MoWS2Te2 [P-6m2], neutral W vacancy, 24-atom cell
functional: DFT-HSE06
remark: doubtful: the moment doesn't fit the electron count, so bands are partly filled on this k-mesh
calculated E_gap (HOMO-LUMO): 0.000 eV
total spin moment ms of the cell: 1 μ_B
highest spin moment of any atom: 0.078 μ_B